P42/nmc-phase Hf₀.₅Zr₀.₅O₂(100) slab between two N-terminated TiN(111) contacts held at the same potential, 8 cation planes thick, ordered alloy, clamped to the polar phase's lattice, pseudocubic indices, fourfold axis in the plane along the polar phase's long axis, rock-salt TiN strained to fit the film, abrupt single-domain model, at the narrower of its two interfaces by r2SCAN+rVV10 (remark: not checked against measurements; the film didn't stay uniform, so its phase and any polarization are only the starting ones; an electrode reconstructed; the film reconstructed here) → N_contacts/A for Zr(film)–Ti(electrode) 11.4 per nm², shortest Zr(film)–Ti(electrode) distance 2.91 Å, interatomic distance averaged over Zr(film)···Ti(electrode) contacts 3.49 Å